Calculated properties

tetragonal Mg1 N4 Zr3 in I4/mmm, no. 139; r²SCAN; formation energy per atom: -1.8 eV per atom
tetragonal Ga5 Si1 Sr1 in P4/mmm, no. 123; r²SCAN; formation energy per atom: 0.0 eV per atom
KNaMo2O4 in R-3m; r²SCAN+U; formation energy per atom: -1.9 eV per atom
rhombohedral Be1 Co3 Si4 in R-3m, no. 166; r²SCAN; formation energy per atom: -0.4 eV per atom